Calculated properties

- non-crystalline InGaZnO₄ carrying 6.9 OH per nm² of surface, surface O atom (bonded to Ga and In, and to In of the adsorbate; 0.5 Å below the adsorbate-free surface's top heavy atom) beside the adsorbed product of the step O-In(acac)2* + H2O → O-In(OH)(acac)* + Hacac (earlier: In(acac)3 binds at O-H and loses acac as Hacac), surface concentration Γ = 0.86 nm⁻²: r2SCAN+rVV10 (remark: one small patch, and a learned potential made the glass; the surface is metastable, as it has a lower form; the product may have lower forms) r(O-Ga) 1.89 Å, r(O-In) 2.05 Å, O(surface)-In(adsorbate) bond distance 2.09 Å